Calculated properties

Task: estimate the ωB97M-V/C-PCM//B3LYP-D4 result for the oxidative attack of CH3C(O)OOH on the Si–H bond of the SiGe model cluster Si(GeH$_{3}$)$_{2}$(OH)-H in aqueous solution (3 further explicit waters, etchant at 1 mol/L, an alternative to the lowest path found, one-step oxidation) (remark: this method missed its lab check; probably too high, as this functional overestimates saddles with a long O-O bond).
Answer: Δ‡G at 25 °C (greatest increase from the reactants or any preceding local minimum) 131.5 kJ/mol

Task: estimate the DFT-PBEsol result for D022-TiGa$_{3}$ (space group I4/mmm) (r2SCAN structure).
Answer: ballistic conductance per unit area across the (001) plane 0.489 ×10¹⁵ S/m², ballistic conductance per unit area across the (100) plane 0.548 ×10¹⁵ S/m², ballistic conductance per unit area across the (110) plane 0.497 ×10¹⁵ S/m², ballistic conductance per unit area across the (101) plane 0.548 ×10¹⁵ S/m² and ballistic conductance per unit area across the (111) plane 0.502 ×10¹⁵ S/m²

Q: What does r²SCAN+rVV10 give for a 4-atom Co cluster on Mo(110) (lowest flat-lying form)?
A: The min. d(Co–Co), intracluster is 2.48 Å, the shortest interatomic distance to Mo in the surface is 2.41 Å, the Σq_Bader over the cluster atoms is -0.79 e, the m$_{s}$ of the cluster (Hirshfeld, net) is 7.8 μB and the cluster–support adhesion energy, E$_{adh}$ (gas-phase cluster fixed in the adsorbed geometry as reference, positive for binding) is 11.69 eV.

Task: estimate the HSE06+D3(BJ)//r²SCAN+rVV10 result for a cluster of 2 W atoms on the clean β-Si$_{3}$N$_{4}$(0001) surface (lowest form found, unreacted with the surface) (remark: the same calculation in r2SCAN+rVV10 missed its lab check; rests on an intact structure that is metastable against reacting with the surface; the surface is metastable, as it has a lower form; the flat form isn't level).
Answer: binding energy per atom relative to isolated adatoms (positive = bound) -0.16 eV, E_(N−1) + E$_{1}$ − E$_{N}$ (adsorbed clusters and isolated adatom) -0.31 eV and E$_{b}$ = (E$_{slab}$ + n E$_{atom}$ − E$_{cluster}$/slab)/n 6.70 eV

Task: estimate the PBEsol (partly with r²SCAN force constants) + T-matrix and Boltzmann transport result for a Zn$_{Cd}$ center in CdTe (neutral) (remark: the same calculation in r2SCAN missed its lab check; a lower structure may have been missed; this charge state may not be the stable one).
Answer: κ$_{lat}$(300 K) at a defect concentration of 1×10¹⁷ cm⁻³ 6.16 W/m-K, lattice component of the thermal conductivity at 300 K with 1 × 10¹⁸ defects per cm³ 6.15 W/m-K, phonon thermal conductivity at 300 K and a defect density of 1 × 10¹⁹ cm⁻³ 6.09 W/m-K, lattice thermal conductivity at 300 K for a defect concentration of 1 × 10²⁰ cm⁻³ 5.61 W/m-K and lattice thermal conductivity at 300 K for a defect concentration of 1 × 10²¹ cm⁻³ 3.98 W/m-K

Task: estimate the ωB97M-V/SMD//B3LYP-D4 with no outer waters result for [Ni(H$_{2}$P$_{2}$O$_{7}$)(H$_{2}$O)$_{5}$] in aqueous solution (octahedral, triplet, ligand bound by 1 phosphoryl O, protonated at phosphoryl O ×2; ligand, in any protonation state: pyrophosphate).
Answer: HOMO energy -10.527 eV, LUMO energy (may be a diffuse state) 0.536 eV, gas-to-solution transfer energy (continuum solvent model) -234.8 kJ/mol and dipole moment 16.88 D

Q: What does scalar-relativistic MP2 give for an isolated neutral Br–Rb atom pair (lowest electronic state found, spin-unrestricted) (remark: unlike r2SCAN's)?
A: The net number of unpaired spins at a separation of 1.2 Å is 0.00 and the net number of unpaired spins at a separation of 1.6 Å is 0.00.

Q: What does RPBE on rescaled r²SCAN geometries give for a free-standing 1.81 nm thick (110) film of MoSi2 (space group I4/mmm) (8 atomic layers, with 5.6 F atoms/nm² adsorbed in an ordered layer on the top face)?
A: The DOS at E$_{F}$ per conductor atom is 0.313 states/(eV atom).

Task: estimate the B2GP-PLYP-D3(BJ)//ωB97X-D3(BJ) result for gaseous RuBr2(CO)4 (name: dibromotetracarbonylruthenium) (remark: not checked against measurements).
Answer: vertical ionisation energy (VIE) 9.24 eV, adiabatic ionization energy (AIE) 8.71 eV, EA_v 0.88 eV, adiabatic electron affinity (anion is a weakly bound complex of fragments) 1.77 eV and anion vertical detachment energy (anion consists of loosely bound fragments) 3.30 eV

Task: estimate the PBEsol ΔSCF on r²SCAN+rVV10 geometries result for a C atom (in CH3O3S; bonded to 3 H and S) of reacted MeSO3H (split into CH3O3S (on Zr) and H (on O)) on hydroxylated monoclinic ZrO2(-111), with 4.5 bridging OH per nm² (coverage 0.75 per nm²) (remark: not checked against measurements; other products may be lower).
Answer: C 1s core-level shift relative to C bonded to 3 H and S in gas-phase MeSO3H -1.05 eV

Task: estimate the LAK on r²SCAN geometries result for an In atom (bonded to 5 O; 3.54 Å from the defect) at an O vacancy holding two H (charge +2; as one H on metal and a hydroxyl; the missing O was bonded to 3 In; nearest metals In at 1.8 Å, In at 2.5 Å, In at 2.7 Å, Zn at 3.3 Å and In at 3.5 Å) in amorphous In-Ga-Zn oxide (In:Ga:Zn = 3:1:1) (remark: such values missed their lab check, which had only other elements; a learned potential made the glass).
Answer: quadrupole coupling constant C_Q of ¹¹⁵In -254 MHz

Task: estimate the transition-state theory on rev-vdW-DF2//r²SCAN+rVV10 result for HfCl4 adsorbed on a full inhibitor layer of butyltrihydroxysilane (bound by Si(nBu)(OH)3 + H* → SiC4H11O2* + H2O; 2.8 per nm²) on amorphous SiO$_{2}$ film surface with an areal OH density of 4.1/nm² (1.45 nm² cell, gas at 10 Pa) (remark: not checked against measurements; one patch of a glass that a learned potential made; the slab has a lower form; with estimated vibrations).
Answer: common logarithm of the fraction of sites occupied by the intact molecule at equilibrium at 250 °C, disregarding reactions -0.5

Q: What does rev-vdW-DF2//r²SCAN+rVV10 give for SiH2(NEt2)2 adsorbed on amorphous Al2O3 with 7.2 OH per nm² (coverage 0.45 per nm², intact) (remark: not checked against measurements; one small patch, and a learned potential made the glass; the surface is metastable, as it has a lower form)?
A: The adsorption energy, defined as E(adsorbate/surface) − E(surface) − E(free adsorbate) is -1.17 eV.

Q: What does DFT-r2SCAN give for an O atom (bonded to 1 In, 1 Ga and 2 Zn at 1.90 to 2.32 Å) in low-density non-crystalline InGaZnO$_{4}$ (mass density 5.53 g/cm³) (defect-free, quenched sample 1) (remark: such values missed their lab check; a learned potential made the glass; the sign means little, as η is near 1)?
A: The electric quadrupole coupling constant C_Q of the O-17 nucleus is -1.01 MHz and the quadrupole asymmetry parameter η is 0.91.

Q: What does DFT-PBEsol give for non-polar orthorhombic (Pbcn) HfO2 with Cd on 9.38% of the cation sites and compensating vacancies on 4.69% of the O sites (stress-free, one quasi-random Hf29Cd3O61 cell) (remark: not checked against measurements)?
A: The calculated bandgap (counting any defect levels) is 3.04 eV.

Task: estimate the rev-vdW-DF2 result for HI on the Al/Sc-terminated (111) surface of Al$_{3}$Sc (remark: this method missed its lab check on binding energies).
Answer: harmonic free energy of adsorption at 10 Pa and 200 °C 0.51 eV, harmonic free energy of adsorption at 10 Pa and 300 °C 0.72 eV and harmonic free energy of adsorption at 10 Pa and 400 °C 0.93 eV

Q: What does HSE06 on r²SCAN geometries give for an O atom (bonded to 1 Ga and 2 Zn; 2.35 Å from the defect) at interstitial H (charge -1; as a hydroxyl; nearest metals Ga at 2.5 Å, Ga at 2.5 Å, Zn at 2.6 Å, Zn at 2.7 Å and Ga at 3.1 Å) in amorphous Ga-Zn oxide (Ga:Zn = 2:1) (remark: such values missed their lab check; a learned potential made the glass; metals trap two of the electrons, and in HSE06 such forms are almost never as stable as charge +1; includes a lasting rearrangement of the glass; the sign means little, as η is near 1)?
A: The electric quadrupole coupling constant C_Q of the O-17 nucleus is 4.87 MHz.

Task: estimate the PBE0-D3(BJ) result for the gas-phase reaction CH3N(CH3)CHO → HN(CH3)2 + CO (remark: not checked against measurements).
Answer: molar reaction enthalpy at 298 K 107.5 kJ/mol and Δ$_{r}$S(298 K, 1 bar) 152 J/(mol K)

Task: estimate the DFT-HSE06 result for an As$_{i}$ center in AlSb (remark: a lower state may be missing; a charge may not be stable; this method missed its lab check on levels).
Answer: photoluminescence linewidth at 300 K for recombination of a conduction-band electron with the defect in charge state 0 0.23 eV

Q: What does LAK on r²SCAN geometries give for an O atom (bonded to 4 In at 2.13 to 2.55 Å) in non-crystalline In–Ga–Zn oxide with [In]:[Ga]:[Zn] = 5:1:6 (defect-free, quenched sample 3) (remark: such values missed their lab check; a learned potential made the glass)?
A: The electric quadrupole coupling constant C_Q of the O-17 nucleus is 2.56 MHz.

Task: estimate the DFT-HSE06 result for a Si dangling bond (backed by three Si, a centre of the Pb family) near the interface of Si(001)/SiO$_{2}$ interface (1.0 Å into the Si from interface 1) (remark: one site in one model; this method missed its lab check).
Answer: isotropic 29Si hyperfine splitting constant of the atom bearing the most spin density, in the 0 charge state -247.6 MHz

Q: What does r²SCAN+rVV10 give for polar orthorhombic ZrO$_{2}$ (space group 29) with a cation-site Si fraction of 6.25% (stress-free, one quasi-random Zr30Si2O64 cell) (remark: not checked against measurements)?
A: The a-axis length is 5.306 Å, the b lattice parameter is 5.049 Å and the c-axis lattice constant is 5.061 Å.

Task: estimate the r²SCAN+rVV10 result for the reaction H* + H* → H2(g) (recombinative desorption) at the two atoms of the upper terrace's last dimer (Si-H and Si-H) on 2×1-reconstructed Si(001) with rebonded SB steps and no spectator adsorbates (4.73 nm² cell) (remark: other bonds change too; the steps were kept buckled, though a level form with spins is lower in some methods).
Answer: zero-point correction to ΔE$_{rxn}$, to the separated products -0.16 eV

Task: estimate the r²SCAN ΔSCF on r²SCAN+rVV10 geometries result for an O atom (in C5MoO5; bonded to C; O-C 1.16 Å; one of 3 alike) of the adsorbed product of the step Mo(CO)6 → Mo(CO)5* + CO* on bare Pt(111) surface (coverage 0.94 per nm²) (remark: its lab check passed, but had no case like this; the program warned about the relaxation's electronic state; the product may have lower forms).
Answer: oxygen 1s electron binding energy below the Fermi level after calibration against a single experimental peak 530.96 eV